Compound & Space group & Method & Result \\
\hline
RbCoC4O4 & C2/c & r2SCAN & average net Bader charge per Rb atom 0.91 e; average net Bader charge per Co atom 0.58 e; average net Bader charge per C atom 0.88 e; average net Bader charge per O atom -1.25 e \\
GdCu2 & Imma & r2SCAN & average net Bader charge per Gd atom 1.44 e; average net Bader charge per Cu atom -0.72 e \\